Calculated properties

Q: What does DFT-r2SCAN give for the lanthanum cobalt silicide LaCoSi₃ (space group #107) (remark: metallic, and in good metals electrons carry most of the heat)?
A: The electronic thermal conductivity κ_e at room temperature estimated using the Wiedemann-Franz law is 26 W/m·K, the bulk/shear modulus ratio is 1.59, the longitudinal sound velocity v_L is 6.28 km s⁻¹, the shear-wave speed c_s is 3.67 km s⁻¹, the average acoustic velocity is 4.07 km s⁻¹, the θ_D is 474 K and the minimum lattice thermal conductivity is 1.2 W/m·K.

Q: What does DFT-r2SCAN give for the hafnium copper silicide Hf₄CuSi₃ (space group #25) (remark: metallic, and in good metals electrons carry most of the heat)?
A: The electronic thermal conductivity κ_e at room temperature estimated using the Wiedemann-Franz law is 24 W/m·K, the bulk/shear modulus ratio is 1.66, the longitudinal sound velocity v_L is 5.18 km s⁻¹, the shear-wave speed c_s is 2.99 km s⁻¹, the average acoustic velocity is 3.32 km s⁻¹, the θ_D is 384 K and the minimum lattice thermal conductivity is 0.94 W/m·K.

Task: estimate the DFT-r2SCAN result for Ta2WMo (space group P4/mmm) (remark: metallic, and in good metals electrons carry most of the heat).
Answer: electronic thermal conductivity κ_e at room temperature estimated using the Wiedemann-Franz law 120 W/m·K, bulk/shear modulus ratio 3.26, longitudinal sound velocity v_L 4.69 km s⁻¹, shear-wave speed c_s 2.19 km s⁻¹, average acoustic velocity 2.47 km s⁻¹, θ_D 287 K and minimum lattice thermal conductivity 0.77 W/m·K

Task: estimate the DFT-r2SCAN result for TiRhPtIn intermetallic (space group #119) (remark: metallic, and in good metals electrons carry most of the heat).
Answer: electronic thermal conductivity κ_e at room temperature estimated using the Wiedemann-Franz law 32 W/m·K, bulk/shear modulus ratio 2.68, longitudinal sound velocity v_L 4.93 km s⁻¹, shear-wave speed c_s 2.46 km s⁻¹, average acoustic velocity 2.76 km s⁻¹, θ_D 327 K and minimum lattice thermal conductivity 0.87 W/m·K

Q: What does DFT-r2SCAN give for Ti4AuZnC2 (space group P-6m2) (remark: metallic, and in good metals electrons carry most of the heat)?
A: The electronic thermal conductivity κ_e at room temperature estimated using the Wiedemann-Franz law is 14 W/m·K, the bulk/shear modulus ratio is 1.86, the longitudinal sound velocity v_L is 5.96 km s⁻¹, the shear-wave speed c_s is 3.33 km s⁻¹, the average acoustic velocity is 3.71 km s⁻¹, the θ_D is 461 K and the minimum lattice thermal conductivity is 1.2 W/m·K.

Q: What does DFT-r2SCAN give for the scandium hafnium tin carbide Sc₃HfSn₂C₂ (space group #156) (remark: metallic, and in good metals electrons carry most of the heat)?
A: The electronic thermal conductivity κ_e at room temperature estimated using the Wiedemann-Franz law is 30 W/m·K, the bulk/shear modulus ratio is 1.44, the longitudinal sound velocity v_L is 5.67 km s⁻¹, the shear-wave speed c_s is 3.41 km s⁻¹, the average acoustic velocity is 3.77 km s⁻¹, the θ_D is 428 K and the minimum lattice thermal conductivity is 1.0 W/m·K.

Task: estimate the DFT-r2SCAN result for HfCu2Si2 (space group I4/mmm) (remark: metallic, and in good metals electrons carry most of the heat).
Answer: electronic thermal conductivity κ_e at room temperature estimated using the Wiedemann-Franz law 28 W/m·K, bulk/shear modulus ratio 2.25, longitudinal sound velocity v_L 5.46 km s⁻¹, shear-wave speed c_s 2.88 km s⁻¹, average acoustic velocity 3.22 km s⁻¹, θ_D 398 K and minimum lattice thermal conductivity 1.1 W/m·K

Q: What does DFT-r2SCAN give for Y₃Ag₂Al₉ intermetallic (space group #71) (remark: metallic, and in good metals electrons carry most of the heat)?
A: The electronic thermal conductivity κ_e at room temperature estimated using the Wiedemann-Franz law is 23 W/m·K, the bulk/shear modulus ratio is 1.52, the longitudinal sound velocity v_L is 6.03 km s⁻¹, the shear-wave speed c_s is 3.57 km s⁻¹, the average acoustic velocity is 3.95 km s⁻¹, the θ_D is 439 K and the minimum lattice thermal conductivity is 1.0 W/m·K.

Task: estimate the DFT-r2SCAN result for Y₄PdZn₂Al intermetallic (space group #166) (remark: metallic, and in good metals electrons carry most of the heat).
Answer: electronic thermal conductivity κ_e at room temperature estimated using the Wiedemann-Franz law 17 W/m·K, bulk/shear modulus ratio 2.01, longitudinal sound velocity v_L 4.58 km s⁻¹, shear-wave speed c_s 2.50 km s⁻¹, average acoustic velocity 2.79 km s⁻¹, θ_D 294 K and minimum lattice thermal conductivity 0.67 W/m·K

Q: What does DFT-r2SCAN give for CuSn₂ intermetallic (space group #225) (remark: metallic, and in good metals electrons carry most of the heat)?
A: The electronic thermal conductivity κ_e at room temperature estimated using the Wiedemann-Franz law is 96 W/m·K, the bulk/shear modulus ratio is 5.74, the longitudinal sound velocity v_L is 3.44 km s⁻¹, the shear-wave speed c_s is 1.29 km s⁻¹, the average acoustic velocity is 1.47 km s⁻¹, the θ_D is 156 K and the minimum lattice thermal conductivity is 0.43 W/m·K.

Task: estimate the DFT-r2SCAN result for Ti₃ON (space group #161) (remark: metallic, and in good metals electrons carry most of the heat).
Answer: electronic thermal conductivity κ_e at room temperature estimated using the Wiedemann-Franz law 10 W/m·K, bulk/shear modulus ratio 1.83, longitudinal sound velocity v_L 8.74 km s⁻¹, shear-wave speed c_s 4.92 km s⁻¹, average acoustic velocity 5.47 km s⁻¹, θ_D 730 K and minimum lattice thermal conductivity 2.1 W/m·K

Q: What does DFT-r2SCAN give for TmMgIn intermetallic (space group #189) (remark: metallic, and in good metals electrons carry most of the heat)?
A: The electronic thermal conductivity κ_e at room temperature estimated using the Wiedemann-Franz law is 27 W/m·K, the bulk/shear modulus ratio is 1.32, the longitudinal sound velocity v_L is 4.19 km s⁻¹, the shear-wave speed c_s is 2.57 km s⁻¹, the average acoustic velocity is 2.84 km s⁻¹, the θ_D is 291 K and the minimum lattice thermal conductivity is 0.62 W/m·K.

Q: What does DFT-r2SCAN give for TaRuRhIr (space group Pmmm) (remark: metallic, and in good metals electrons carry most of the heat)?
A: The electronic thermal conductivity κ_e at room temperature estimated using the Wiedemann-Franz law is 70 W/m·K, the bulk/shear modulus ratio is 1.77, the longitudinal sound velocity v_L is 5.78 km s⁻¹, the shear-wave speed c_s is 3.28 km s⁻¹, the average acoustic velocity is 3.65 km s⁻¹, the θ_D is 444 K and the minimum lattice thermal conductivity is 1.2 W/m·K.

Task: estimate the DFT-r2SCAN result for the yttrium iridium phosphide YIr₃P (space group #107) (remark: metallic, and in good metals electrons carry most of the heat).
Answer: electronic thermal conductivity κ_e at room temperature estimated using the Wiedemann-Franz law 22 W/m·K, bulk/shear modulus ratio 2.73, longitudinal sound velocity v_L 4.90 km s⁻¹, shear-wave speed c_s 2.43 km s⁻¹, average acoustic velocity 2.73 km s⁻¹, θ_D 319 K and minimum lattice thermal conductivity 0.84 W/m·K

Task: estimate the DFT-r2SCAN result for Sc₄P₃Se (space group #65) (remark: metallic, and in good metals electrons carry most of the heat).
Answer: electronic thermal conductivity κ_e at room temperature estimated using the Wiedemann-Franz law 50 W/m·K, bulk/shear modulus ratio 1.42, longitudinal sound velocity v_L 7.14 km s⁻¹, shear-wave speed c_s 4.31 km s⁻¹, average acoustic velocity 4.76 km s⁻¹, θ_D 530 K and minimum lattice thermal conductivity 1.2 W/m·K

Q: What does DFT-r2SCAN give for β-Nb₂N (space group #162) (remark: metallic, and in good metals electrons carry most of the heat)?
A: The electronic thermal conductivity κ_e at room temperature estimated using the Wiedemann-Franz law is 22 W/m·K, the bulk/shear modulus ratio is 2.00, the longitudinal sound velocity v_L is 7.41 km s⁻¹, the shear-wave speed c_s is 4.06 km s⁻¹, the average acoustic velocity is 4.52 km s⁻¹, the θ_D is 566 K and the minimum lattice thermal conductivity is 1.5 W/m·K.

Task: estimate the DFT-r2SCAN result for LaCoAl₄ intermetallic (space group #51) (remark: metallic, and in good metals electrons carry most of the heat).
Answer: electronic thermal conductivity κ_e at room temperature estimated using the Wiedemann-Franz law 12 W/m·K, bulk/shear modulus ratio 1.37, longitudinal sound velocity v_L 6.15 km s⁻¹, shear-wave speed c_s 3.74 km s⁻¹, average acoustic velocity 4.14 km s⁻¹, θ_D 469 K and minimum lattice thermal conductivity 1.1 W/m·K

Task: estimate the DFT-r2SCAN result for the zirconium tantalum carbide ZrTa₂C₂ (space group #71) (remark: metallic, and in good metals electrons carry most of the heat).
Answer: electronic thermal conductivity κ_e at room temperature estimated using the Wiedemann-Franz law 42 W/m·K, bulk/shear modulus ratio 1.53, longitudinal sound velocity v_L 6.00 km s⁻¹, shear-wave speed c_s 3.55 km s⁻¹, average acoustic velocity 3.93 km s⁻¹, θ_D 486 K and minimum lattice thermal conductivity 1.3 W/m·K

Q: What does DFT-r2SCAN give for MgPtAgZn intermetallic (space group #216) (remark: metallic, and in good metals electrons carry most of the heat)?
A: The electronic thermal conductivity κ_e at room temperature estimated using the Wiedemann-Franz law is 110 W/m·K, the bulk/shear modulus ratio is 3.87, the longitudinal sound velocity v_L is 3.97 km s⁻¹, the shear-wave speed c_s is 1.74 km s⁻¹, the average acoustic velocity is 1.97 km s⁻¹, the θ_D is 234 K and the minimum lattice thermal conductivity is 0.67 W/m·K.

Task: estimate the DFT-r2SCAN result for Cu3Au-type MnZn₃ (remark: metallic, and in good metals electrons carry most of the heat).
Answer: PBEsol Wiedemann-Franz electronic thermal conductivity κ_el at room temperature 46 W/m·K, bulk/shear modulus ratio 1.60, longitudinal sound velocity v_L 4.82 km s⁻¹, shear-wave speed c_s 2.82 km s⁻¹, average acoustic velocity 3.12 km s⁻¹, θ_D 387 K and minimum lattice thermal conductivity 1.0 W/m·K

Q: What does DFT-r2SCAN give for CaLaAu₂ intermetallic (space group #225) (remark: metallic, and in good metals electrons carry most of the heat)?
A: The electronic thermal conductivity κ_e at room temperature estimated using the Wiedemann-Franz law is 33 W/m·K, the bulk/shear modulus ratio is 3.02, the longitudinal sound velocity v_L is 3.21 km s⁻¹, the shear-wave speed c_s is 1.54 km s⁻¹, the average acoustic velocity is 1.73 km s⁻¹, the θ_D is 175 K and the minimum lattice thermal conductivity is 0.41 W/m·K.

Q: What does DFT-r2SCAN give for the tantalum vanadium silicide TaVSi (space group #62) (remark: metallic, and in good metals electrons carry most of the heat)?
A: The electronic thermal conductivity κ_e at room temperature estimated using the Wiedemann-Franz law is 29 W/m·K, the bulk/shear modulus ratio is 1.69, the longitudinal sound velocity v_L is 6.31 km s⁻¹, the shear-wave speed c_s is 3.63 km s⁻¹, the average acoustic velocity is 4.03 km s⁻¹, the θ_D is 492 K and the minimum lattice thermal conductivity is 1.3 W/m·K.

Task: estimate the DFT-r2SCAN result for YPdGa (space group Pnma) (remark: metallic, and in good metals electrons carry most of the heat).
Answer: electronic thermal conductivity κ_e at room temperature estimated using the Wiedemann-Franz law 17 W/m·K, bulk/shear modulus ratio 3.74, longitudinal sound velocity v_L 4.32 km s⁻¹, shear-wave speed c_s 1.92 km s⁻¹, average acoustic velocity 2.16 km s⁻¹, θ_D 239 K and minimum lattice thermal conductivity 0.62 W/m·K

Q: What does DFT-r2SCAN give for La₂Ru₅Ga₉ intermetallic (space group #139) (remark: metallic, and in good metals electrons carry most of the heat)?
A: The electronic thermal conductivity κ_e at room temperature estimated using the Wiedemann-Franz law is 15 W/m·K, the bulk/shear modulus ratio is 1.78, the longitudinal sound velocity v_L is 5.28 km s⁻¹, the shear-wave speed c_s is 2.99 km s⁻¹, the average acoustic velocity is 3.33 km s⁻¹, the θ_D is 388 K and the minimum lattice thermal conductivity is 0.96 W/m·K.

Q: What does DFT-r2SCAN give for Zr₂Pd₄ZnAl intermetallic (space group #164) (remark: metallic, and in good metals electrons carry most of the heat)?
A: The electronic thermal conductivity κ_e at room temperature estimated using the Wiedemann-Franz law is 27 W/m·K, the bulk/shear modulus ratio is 3.23, the longitudinal sound velocity v_L is 5.07 km s⁻¹, the shear-wave speed c_s is 2.37 km s⁻¹, the average acoustic velocity is 2.67 km s⁻¹, the θ_D is 309 K and the minimum lattice thermal conductivity is 0.83 W/m·K.

Task: estimate the DFT-r2SCAN result for ordered Ta₀.₅Nb₀.₅Mo (space group #123) (remark: metallic, and in good metals electrons carry most of the heat).
Answer: electronic thermal conductivity κ_e at room temperature estimated using the Wiedemann-Franz law 150 W/m·K, bulk/shear modulus ratio 2.98, longitudinal sound velocity v_L 5.40 km s⁻¹, shear-wave speed c_s 2.60 km s⁻¹, average acoustic velocity 2.93 km s⁻¹, θ_D 341 K and minimum lattice thermal conductivity 0.91 W/m·K

Q: What does DFT-r2SCAN give for YRu2Al2B (space group P4/mmm) (remark: metallic, and in good metals electrons carry most of the heat)?
A: The electronic thermal conductivity κ_e at room temperature estimated using the Wiedemann-Franz law is 28 W/m·K, the bulk/shear modulus ratio is 1.54, the longitudinal sound velocity v_L is 6.81 km s⁻¹, the shear-wave speed c_s is 4.01 km s⁻¹, the average acoustic velocity is 4.45 km s⁻¹, the θ_D is 528 K and the minimum lattice thermal conductivity is 1.3 W/m·K.

Task: estimate the DFT-r2SCAN result for MgAgZn (space group Imma) (remark: metallic, and in good metals electrons carry most of the heat).
Answer: electronic thermal conductivity κ_e at room temperature estimated using the Wiedemann-Franz law 87 W/m·K, bulk/shear modulus ratio 1.74, longitudinal sound velocity v_L 4.80 km s⁻¹, shear-wave speed c_s 2.74 km s⁻¹, average acoustic velocity 3.05 km s⁻¹, θ_D 350 K and minimum lattice thermal conductivity 0.85 W/m·K

Q: What does DFT-r2SCAN give for Sc₄GeSe₃ (space group #139) (remark: metallic, and in good metals electrons carry most of the heat)?
A: The electronic thermal conductivity κ_e at room temperature estimated using the Wiedemann-Franz law is 30 W/m·K, the bulk/shear modulus ratio is 1.53, the longitudinal sound velocity v_L is 5.68 km s⁻¹, the shear-wave speed c_s is 3.36 km s⁻¹, the average acoustic velocity is 3.72 km s⁻¹, the θ_D is 404 K and the minimum lattice thermal conductivity is 0.92 W/m·K.

Task: estimate the DFT-r2SCAN result for SrLaSi4 (space group I-4m2) (remark: metallic, and in good metals electrons carry most of the heat).
Answer: electronic thermal conductivity κ_e at room temperature estimated using the Wiedemann-Franz law 26 W/m·K, bulk/shear modulus ratio 1.47, longitudinal sound velocity v_L 5.65 km s⁻¹, shear-wave speed c_s 3.37 km s⁻¹, average acoustic velocity 3.73 km s⁻¹, θ_D 394 K and minimum lattice thermal conductivity 0.87 W/m·K

Task: estimate the DFT-r2SCAN result for the calcium palladium silicide Ca₄Pd₄Si₃ (space group #15) (remark: metallic, and in good metals electrons carry most of the heat).
Answer: PBEsol Wiedemann-Franz electronic thermal conductivity κ_el at room temperature 13 W/m·K, bulk/shear modulus ratio 2.13, longitudinal sound velocity v_L 5.01 km s⁻¹, shear-wave speed c_s 2.69 km s⁻¹, average acoustic velocity 3.01 km s⁻¹, θ_D 331 K and minimum lattice thermal conductivity 0.79 W/m·K

Q: What does DFT-r2SCAN give for the ruthenium boride Ru₂B₃ (space group #194) (remark: metallic, and in good metals electrons carry most of the heat)?
A: The electronic thermal conductivity κ_e at room temperature estimated using the Wiedemann-Franz law is 140 W/m·K, the bulk/shear modulus ratio is 1.67, the longitudinal sound velocity v_L is 8.27 km s⁻¹, the shear-wave speed c_s is 4.77 km s⁻¹, the average acoustic velocity is 5.30 km s⁻¹, the θ_D is 749 K and the minimum lattice thermal conductivity is 2.2 W/m·K.